Calculated properties

| compound | symmetry | system | theory | result |
|---|---|---|---|---|
| rhombohedral BiInRb2I6 | R3, rhombohedral | - | r²SCAN | hole mass (harmonic mean over directions) 0.158 m_e |
| monoclinic Ta$_4$W$_4$Mo$_3$ (100) | C2/m | thickness t = 14.3 Å | MGGAC | work function 3.90 eV |